Computed values

| crystal | space group | system | measured | method | remark | result |
|---|---|---|---|---|---|---|
| MoTaS<sub>4</sub> | C2/m, monoclinic | nanosheet, thickness of 2 layers | - | rev-vdW-DF2 | - | work function 6.18 eV |
| In$_2$GaAlAs$_4$ | P-42m | neutral In monovacancy, 32-atom cell, from the pure elements | - | DFT-PBE | - | energy of formation 3.19 eV |
| InScYN<sub>3</sub> | Imm2, orthorhombic | titanium substituting for indium (Ti<sub>In</sub>), site fraction 1/9 | - | DFT-PBEsol | - | computed widest gap in the density of states around E<sub>F</sub> 1.043 eV; computed HOMO-LUMO gap 0.000 eV |
| MgSiO<sub>3</sub> | Pnma, orthorhombic | (0 0 1) facet, film thickness 9.7 Å | bulk MgSiO3 (enstatite, Pbca): band gap 8.8 eV (300 K, normal-incidence specular reflectance) | HSE06@PBE | - | computed lowest direct band-gap energy E<sub>dir</sub> 5.210 eV |
| quartz (SiO<sub>2</sub>) | P3<sub>2</sub>21, trigonal | (0001) facet, film thickness 9.1 Å | bulk SiO2 (quartz, P3121): band gap 9.0 eV (approximate) | DFT-HSE06 | - | computed bandgap energy 5.46 eV |
| Al<sub>3</sub>Ga<sub>2</sub>As<sub>2</sub>Sb<sub>3</sub> | Cm, monoclinic | - | - | PW91 | doubtful: it includes the strain energy of another functional's geometry | formation energy -0.28 eV atom⁻¹ |
| Ga<sub>5</sub>InSe<sub>6</sub> | Cm, monoclinic | - | - | PBE+D3(BJ) | - | formation energy -0.55 eV atom⁻¹ |
| LuSc3Os8 | P3m1 | - | - | PET-OMat-S (machine-learned potential) | - | formation energy -0.39 eV atom⁻¹ |
| Mn<sub>2</sub>CaPAs | P3m1, trigonal | (11-20) facet, film thickness 7.5 Å | - | DFT (LDA) | - | near-Fermi-level density of states (DOS, window half-width ≈ 0.2 eV) 0.574 states/eV per atom; spin polarization near E<sub>F</sub> 10.70 %; maximum site-projected spin moment 2.463 μB |
| ZnO | F-43m | (110) surface, 9.8 Å film | bulk ZnO (zinc blende, F-43m): band gap 3.27 eV | PBE0@PBE | - | computed lowest direct band-gap energy E<sub>dir</sub> 3.425 eV |
| GaCuAsCl | Cc, monoclinic | (0 1 0) facet, film thickness 3.9 Å | - | DFT-PBE | - | IP 5.66 eV |
| CdZnO2 | P3m1 | (11-20) surface, 3.4 Å film | - | DFT-PBE | - | E<sub>vac</sub> − E<sub>CBM</sub> 4.37 eV |
| ordered W<sub>0.5</sub>Mo<sub>0.5</sub>O<sub>2</sub> | Cm, monoclinic | - | - | PBE+D3(BJ) | - | formation energy -1.91 eV atom⁻¹ |
| L10 NiCu | - | - | - | DFT-PBE | doubtful | near-Fermi-level density of states (DOS, window half-width ≈ 0.4 eV) 1.170 states/eV per atom; Drude ħω_p (rms average over x, y and z) 5.654 eV; basal-plane Drude plasma energy ħω_p 5.912 eV; unscreened plasma frequency along c 5.098 eV; product of resistivity and electron mean free path, averaged over directions 6.802 10⁻¹⁶ Ω m²; (ρλ)_ab 6.016 10⁻¹⁶ Ω m² |
| ordered In<sub>0.75</sub>Ga<sub>0.25</sub>Se | Cm, monoclinic | nanosheet, layer number N = 1 | - | HSE06@PBE | - | computed bandgap energy 2.29 eV |
| Cu<sub>4</sub>KSe<sub>3</sub> | P4/mmm, tetragonal | neutral nitrogen at an interstitial site (N<sub>i</sub>), pure-element reservoirs, 32-atom supercell | - | PET-OMAD-S (machine-learned potential) | - | energy of formation 1.82 eV |
| YLaO<sub>3</sub> | P3m1, trigonal | - | - | DFT-PBEsol | - | computed bandgap energy 4.00 eV |
| TaNbO5 | Pmc21 | - | - | DFT (LDA) | - | computed bandgap energy 2.74 eV |
| rock-salt PbSe | Fm-3m, cubic | (0 0 1) facet, film thickness 12.2 Å | bulk PbSe (rocksalt, Fm-3m): smallest direct gap 0.29 eV (300 K, direct) | SCAN | - | computed lowest direct band-gap energy E<sub>dir</sub> 1.120 eV |
| WC-type TaN | - | (11-20) facet, film thickness 5.9 Å | - | DFT-r2SCAN | - | surface energy 3.35 J m-2 |
| alpha-Ta2C | P-3m1 | B substituting for C, 1 in 9 | - | DFT-PBEsol | - | substitution energy E<sub>sub</sub> 0.71 eV |
| HP3-SiS<sub>2</sub> | - | - | - | GLLB-SC | - | computed bandgap energy 5.48 eV |
| NiAl2 | Immm | (001) surface, 16.0 Å film | - | PW91 | doubtful: it includes the strain energy of another functional's geometry | surface energy 1.54 J m-2 |
| NiCoFe | Imm2, orthorhombic | (0 1 0) facet, film thickness 8.8 Å | - | DFT-PBE | - | near-Fermi-level density of states (DOS, window half-width ≈ 0.2 eV) 1.174 states/eV per atom; spin polarization near E<sub>F</sub> -70.71 %; maximum site-projected spin moment 2.836 μB |